Computed values

Within DFT (r2SCAN), a Ga atom (bonded to 4 O; 3.37 Å from the defect) at an O vacancy holding one H (charge -1; as H on metal; the missing O was bonded to 2 In and 2 Zn; nearest metals Zn at 2.1 Å, In at 2.2 Å, In at 2.3 Å, Zn at 2.3 Å and Ga at 3.4 Å) in amorphous InGaZnO4 with a low mass density of 5.24 g cm⁻³ (remark: such values missed their lab check; a learned potential made the glass; it may ionize in a larger cell; metals trap two of the electrons, and in HSE06 such forms are almost never as stable as charge +1) is found to have a ⁷¹Ga C_Q of 17.1 MHz and an EFG asymmetry parameter η of 0.29.

Within DFT (r2SCAN), a Ga atom (bonded to 4 O at 1.82 to 1.96 Å) in amorphous InGaO_x (In/Ga = 1/1) (defect-free, quenched sample 3) (remark: such values missed their lab check; a learned potential made the glass; the sign means little, as η is near 1) is found to have a ⁷¹Ga C_Q of 23.3 MHz and an EFG asymmetry parameter η of 0.93.

Within DFT (r2SCAN), a Ga atom (bonded to 5 O; to 4 O without the defect; 3.88 Å from the defect) at an O vacancy (charge +2; the missing O was bonded to 3 Ga; nearest metals Ga at 2.1 Å, Ga at 2.4 Å, Ga at 3.0 Å, Ga at 3.2 Å and Ga at 3.5 Å) in glassy Ga2O3 (remark: such values missed their lab check; a learned potential made the glass; the structure isn't a minimum in HSE06; includes a lasting rearrangement of the glass) is found to have a ⁷¹Ga C_Q of 16.8 MHz and an EFG asymmetry parameter η of 0.26.

Within LAK on r2SCAN geometries, a Ga atom (bonded to 4 O; 2.77 Å from the defect) at an O vacancy holding two H (charge 0; as two H on metals; the missing O was bonded to 1 In and 2 Ga; nearest metals Ga at 1.9 Å, Ga at 2.0 Å, In at 2.3 Å, In at 3.2 Å and Ga at 3.2 Å) in amorphous InGaO_x (In/Ga = 3/1) (remark: such values missed their lab check; a learned potential made the glass) is found to have a ⁷¹Ga C_Q of 20.6 MHz.

A Ga atom (with a share of the trapped electrons; neighbours O at 1.92, 1.94 and 1.96 Å; nearest metal In at 2.74 Å; 1.7 Å from the defect) at an O vacancy holding one H (charge -1; as H on metal; the missing O was bonded to 1 In and 2 Ga; nearest metals Ga at 1.7 Å, In at 1.8 Å, Ga at 2.3 Å, Ga at 3.2 Å and Ga at 3.3 Å) in amorphous 1:4:1 indium-gallium-zinc oxide was studied in LAK on r2SCAN geometries (remark: such values missed their lab check; a learned potential made the glass; metals trap two of the electrons, and in HSE06 such forms are almost never as stable as charge +1), where its ⁷¹Ga C_Q equals 24.7 MHz and its EFG asymmetry parameter η equals 0.65.